Simulation summary

With r2SCAN, we obtain for AlGa4As2P3 [Imm2, no. 44] an effective mass of electrons of 0.32 m0.
Calculations on PbThRbCsS4 [P2/m, no. 10] with r2SCAN+SOC yield an effective mass of electrons of 0.76 m0.
Calculations on Mg2Ba2SiGe [Pmc2_1, no. 26] with TASK yield an effective mass of electrons of 0.88 m0.
With optPBE-vdW, we obtain for Sr4Rb3KAs4 [I4mm, no. 107] an effective mass of electrons of 0.22 m0.
Calculations on TlTeS [P1, no. 1] with PBEsol yield an effective mass of electrons of 0.19 m0.
With LDA, we obtain for GeHfO4 [Cmmm, no. 65] an effective mass of electrons of 0.34 m0.
Calculations on Cu2ZnHfSe4 [I-42m] with PBEsol (remark: doubtful) yield an effective mass of electrons of 0.56 m0.
With r2SCAN, we obtain for GaRbCs2F6 [R-3, no. 148] (remark: doubtful) an effective mass of electrons of 0.45 m0.